Simulation summary

According to AM05, Br6Cs2W(110) (Fm-3m) (t_film = 11.2 Å) has a work function of 4.08 eV.
According to DFT (PBEsol), ordered Hg0.5Zn0.5Se(010) (Cm) (t_film = 8.3 Å) has an electron affinity of 4.45 eV.
According to DFT (PBEsol), Pd2Pt3Te (C2/m) has a formation energy of -0.10 eV/atom.
According to r2SCAN meta-GGA, V_S[0] in HfS2 (Fd-3m) (supercell size: 24 atoms) has a mean outward shift of the defect site's first shell of neighbours of 0.309 Å and a largest shift of a host atom of 0.356 Å.
According to HSEsol, Ag3Pt2Sc3(10-10) (P-62m) (t_film = 6.3 Å) (remark: doubtful) has a density of states within about 0.2 eV of the Fermi level of 0.529 states/eV per atom.
At the r2SCAN meta-GGA level, Mg_Si[0] in Ag2MgS4Si (I-42m) (32-atom cell, μ_i = μ_i(pure element)) shows a formation energy of 0.87 eV.
According to r2SCAN meta-GGA, Ga_Zn (8-fold site) in Ag4AlCa2Zn3 (C222) (1 in every 9 substituted) (remark: doubtful) has a density of states within about 0.4 eV of the Fermi level of 0.384 states/eV per atom.
At the r2SCAN meta-GGA level, Au_Sn in chalcopyrite As2CdSn (1 in every 8 substituted) shows a lattice constant a of 6.130 Å, a lattice constant c of 11.94 Å, a mean distance from the doped site to its 4 nearest neighbours of 2.507 Å and a change in volume per atom of -1.260 %.
At the BEEF-vdW level, GaIrRuV(110) (F-43m) (t_film = 8.5 Å) (remark: doubtful: it includes the strain energy of another functional's geometry) shows a surface energy of 1.84 J/m2.
At the MACE-MPA-0 (machine-learned potential) level, Ta2NbCo2Cu (I4/mmm) shows a volume of 14.5 Å³/atom.
According to HSE06 hybrid DFT, Nb substituting for In in rock-salt InN (Fm-3m) (1 in 16) has a theoretical widest gap near the Fermi level of 0.927 eV and a theoretical gap between filled and empty levels of 0.000 eV. In experiments on InN (phase not stated), the band gap is 0.7 eV (298 K, low doping, approximate).
At the PET-OMat-S (machine-learned potential) level, As2Ga5InSb4 (P1) shows a volume of 28.8 Å³/atom.